First-principles data

## Hf2Pt3 in #69
r²SCAN results
volume: 18 Å³/atom

## Ta2Ni3Zn in P63/mmc, V substituting for Ta, 1 in 12
r²SCAN results
density of states within about 0.4 eV of the Fermi level: 0.861 states/eV per atom
spin polarisation near the Fermi level: 10.84 %
net spin moment of the cell: 11.62 μB
largest spin moment on one atom: 2.042 μB

## BaPtIn2 in #63
r²SCAN results
density of states within about 0.2 eV of the Fermi level: 0.441 states/eV per atom

## KLi2As in #166, substitutional selenium impurity at the arsenic site, 1 out of 16
r²SCAN results
lattice constant a: 4.421 Å
lattice constant c: 16.97 Å
mean distance from the doped site to its 6 nearest neighbours: 2.623 Å
change in volume per atom: 1.189 %

## Mn3Fe4 in R3m
PBEsol results
remark: not the ground state
spin polarisation near the Fermi level: -0.19 %
largest spin moment on one atom: 0.827 μB

## Hf2NbMn8Al in P3m1, Ti substituting for Hf (next to 3 Al, 12 Mn and 1 Nb), 1 in 6
BEEF-vdW results
density of states within about 0.4 eV of the Fermi level: 1.220 states/eV per atom
spin polarisation near the Fermi level: 4.78 %
net spin moment of the cell: 4.054 μB
largest spin moment on one atom: 0.917 μB

## WCr8(110) in #139, 18.2 Å thick
WC results
remark: doubtful: it includes the strain energy of another functional's geometry
surface energy: 3.8 J/m2

## Hf2Ni2AlSb in #122
HISS+SOC results
electron effective mass: 0.38 m_e